First-principles data

Formula	Symmetry	Case	Theory	Remark	Result
θ-Al2O3	C2/m	neutral Al vacancy (6-fold site), 30-atom cell	DFT (PBEsol)	-	mean outward shift of the defect site's first shell of neighbours 0.209 Å; largest shift of a host atom 0.378 Å
MnTi2Ca2O8	C2/m	(110) surface, 10.4 Å thick film	DFT (PBEsol)	-	surface energy 0.96 J/m²
Al3GaTeSeS2	-	sheet	r2SCAN meta-GGA	doubtful	ionization potential 5.21 eV
Ga3Ge2	R-3m	(10-11) surface, 7.9 Å thick film	r2SCAN meta-GGA	doubtful: it includes the strain energy of another functional's geometry	surface energy 0.29 J/m²